First-principles data

## bare wurtzite ZnO(10-10), surface Zn atom (bonded to 3 O, and to F of the adsorbate; level with the adsorbate-free surface's top heavy atom) beside intact adsorbed MoF6, coverage 0.75 per nm²
PBEsol ΔSCF on r2SCAN+rVV10 geometries results
remark: its lab check passed, but had no case like this; its calibration, in a metal, may not carry over; at best metastable, as a reacted form is lower; a bond of the surface opens
Zn 2p3/2 BE (vs. E_vac of the adsorbate-free surface, one-point calibration to experiment): 1026.71 eV